Q: What does PBEsol give for a (110)-oriented surface of NiPt<sub>3</sub> [Pmmm] (6.6 Å film)?
A: The surface energy is 1.92 J/m².

Q: What does r2SCAN give for a (010)-oriented surface of PdRb<sub>2</sub>O<sub>2</sub> [Cmc2<sub>1</sub>] (11.2 Å film)?
A: The surface energy is 0.65 J/m².

Task: estimate the HSE06 result for a (100)-oriented surface of MoV<sub>2</sub>B<sub>4</sub> [Immm] (4.5 Å film) (remark: doubtful: it includes the strain energy of another functional's geometry).
Answer: surface energy 3.70 J/m²

Task: estimate the WC result for a (100)-oriented surface of arsenopyrite-type FeAsTe (11.2 Å film) (remark: doubtful: it includes the strain energy of another functional's geometry).
Answer: surface energy 1.01 J/m²